First-principles data

Q: What does DFT (PBEsol) give for InBiTa2O8 (No. 2) (-1.6% biaxial strain in the (001) plane)?
A: The theoretical smallest direct gap is 3.200 eV.

Q: What does SevenNet-0 (machine-learned potential) give for Pb2ZrNbO6 (No. 160) (remark: without LO-TO splitting)?
A: The top zone-centre optical mode is 671 cm⁻¹.

Q: What does PET-MAD-S 1.6 (machine-learned potential) give for Pt2Ni2CuRu3 (No. 69)?
A: The lowest zone-centre optic mode frequency (negative when imaginary) is 18.94 cm⁻¹.

Task: estimate the BEEF-vdW result for NdInOSe2 (P4/nmm).
Answer: density of electronic states g(E) within roughly 0.2 eV on either side of the Fermi level 0.903 states/eV per atom, spin polarisation of the electronic states near the Fermi level 99.77 % and largest on-site spin moment 2.930 μ_B

Task: estimate the OFR2 result for CoGe2 (cobalt digermanide) (No. 64) (+1.5% biaxial strain in the (001) plane, other dimensions held).
Answer: density of electronic states g(E) within roughly 0.4 eV on either side of the Fermi level 0.469 states/eV per atom

Task: estimate the DFT (PBEsol) result for BaAl2O4 (barium monoaluminate) (No. 5) (-1.2% uniaxial strain along [001]).
Answer: total energy per atom referenced to zero strain 0.765 meV/atom and axial stress under uniaxial loading (tensile positive) -1.441 GPa

Q: What does r2SCAN meta-GGA give for Ag2HfZn3 (No. 123)?
A: The volume is 16.2 Å^3/atom.

Task: estimate the r2SCAN+rVV10 result for Hf3Se4Te2 (No. 12) (-4.5% biaxial strain in the (100) plane, other dimensions held).
Answer: density of electronic states g(E) within roughly 0.2 eV on either side of the Fermi level 0.143 states/eV per atom